Ge$_4$SeS$_3$ (P$\bar{1}$, no. 2), Ge-site Fe, most favourable growth environment for this defect, position 2i, (x, y, z) = (0.38, 0.25, 0.88); r²SCAN+rVV10 with HSE06 band edges (remark: further charges may be stable); formation energy with Fermi level in mid gap 0.88 eV
Ti$_2$Fe$_3$Ir (P6$_3$/mmc, no. 194); r²SCAN + spin-orbit coupling; orbital moments (spins along c, Ti) -0.076 μB; orbital moments (spins along c, Ir) 0.095 μB; orbital moments (spins along a, Ti) -0.064 μB; orbital moments (spins along a, Ir) 0.027 μB
MgCd$_2$O$_3$ (Cc, no. 9); r2SCAN; rms displacement along one axis at 298 K (Mg) 0.090 Å; rms displacement along one axis at 298 K (Cd) 0.105 Å; rms displacement along one axis at 298 K (O) 0.100 Å
WMo3Te4Se4 (P3m1); r²SCAN + spin-orbit coupling; valence spin splitting 470 meV; conduction spin splitting 17 meV
Cu$_2$HgSiTe$_3$Se (Cm, no. 8), Cu-site Cr; DD-RSH-CAM; transition level above valence band (+1/0) 0.70 eV; transition level below conduction band (+1/0) 0.19 eV
SrSnTeO$_6$ (P312, no. 149), Sn-site Sb, in the growth limit that most favours this defect; r²SCAN with HSE06 band edges (remark: further charges may be stable); formation energy with Fermi level in mid gap -0.50 eV
Y$_3$RhAu (P2$_1$/c, no. 14); r2SCAN; field gradient Vzz (Au) 20.4 ×10²¹ V/m²; field gradient's asymmetry (Au) 0.56; quadrupole coupling size (Au) 270 MHz; highest NQR line (Au) 142 MHz
FeNi3Al4 (P4/mmm); r²SCAN + spin-orbit coupling; magnetic anisotropy constant 0.017 MJ/m³; magnetic anisotropy energy 0.010 meV per magnetic atom
BiCoF$_6$ (P$\bar{1}$, no. 2); HSE06; sizes of the largest moments within atomic spheres (F) 0.13 μB
In0.0625Al0.5Ga0.4375As/In0.4375Al0.5625P on GaAs(110); HSE06 + spin-orbit coupling; electron barrier from the first layer into the second -0.180 eV
Cu2HgSnSe2S2 (C2); r2SCAN; rms displacement along one axis at 0 K (Cu) 0.055 Å; rms displacement along one axis at 0 K (Hg) 0.044 Å; rms displacement along one axis at 0 K (Sn) 0.039 Å; rms displacement along one axis at 0 K (Se) 0.044 Å; rms displacement along one axis at 0 K (S) 0.052 Å
PtAu$_4$ (I4/m, no. 87), Au-197 Moessbauer spectrometry; r2SCAN; quadrupole splitting (Au) 0.36 mm/s; field gradient Vzz (Au) 3.02 ×10²¹ V/m²; field gradient's asymmetry (Au) 0.92
Hg3Al2Se6 (R3); r²SCAN+rVV10; field gradient Vzz (Hg) -18.9 ×10²¹ V/m²; field gradient's asymmetry (Hg) 0.46; quadrupole coupling size (Hg) 177 MHz; highest NQR line (Hg) 91.4 MHz
Zn$_3$InAlO$_6$ (R3m, no. 160); r²SCAN + spin-orbit coupling; undoped conductivity over relaxation time (900 K) 7.4e-05 ×10¹⁸ per Ω m s
CsAu(SeO4)2 (C2/m); r2SCAN; field gradient Vzz (Au) -5.02 ×10²¹ V/m²; field gradient's asymmetry (Au) 0.03
CaSnO3 (Pnma), Al on Sn's site, in the growth that favours it most; r²SCAN with HSE06 band edges; formation energy with Fermi level in mid gap 1.31 eV